A titanium interstitial defect in diamond cubic silicon (Fd-3m) (charge +2, spin 1, about C3v symmetry, nucleus: Si with 4 Si at 2.35 to 2.42 Å and 1 Ti at 2.81 Å, 2.81 Å from the atom with the most spin, mean of 3 alike) was studied in r2SCAN on HSE06 geometries, where its net unpaired spin inside the atomic Voronoi polyhedron equals 0.094 electrons. A tantalum interstitial defect in β-silicon nitride (charge -2, spin 1/2, about C1 symmetry, nucleus: Si with 4 N at 1.78 to 1.83 Å, 2.58 Å from the atom with the most spin) was studied in DFT-HSE06 (remark: a lower, rearranged state exists), where its net unpaired spin inside the atomic Voronoi polyhedron equals 0.001 electrons, its PAW-sphere s spin population of the atom equals -0.002 electrons and its d-projected spin magnetization within the atom's PAW sphere equals 0.001 electrons. Within DD-PBE0 on HSE06 geometries, a defect pair of substitutional fluorine on the carbon site and substitutional phosphorus on the silicon site in 4H-silicon carbide (P6_3mc) (4H polytype, charge +1, spin 1/2, on the hexagonal site of Si and the quasi-cubic site of C, about C1 symmetry, nucleus: Si with 4 C at 1.88 to 1.90 Å, 2.96 Å from the atom with the most spin) is found to have a net unpaired spin inside the atomic Voronoi polyhedron of 0.026 electrons. Within DD-PBE0 on HSE06 geometries, a cobalt interstitial defect in baddeleyite-type hafnium oxide (charge 0, spin 1/2, about C1 symmetry, nucleus: Hf with 7 O at 2.04 to 2.25 Å, 4.88 Å from the atom with the most spin) is found to have a net unpaired spin inside the atomic Voronoi polyhedron of -0.007 electrons.